Simulation summary

Calculations on a sheet of Sn3S2Te3Se with DFT-PBEsol yield a formation energy of -0.18 eV per atom. With DFT-PBE, we obtain for ordered ScSn0.5Ge0.5SbTe4 [C222] (remark: doubtful: it includes the strain energy of another functional's geometry) a formation energy of -0.42 eV per atom.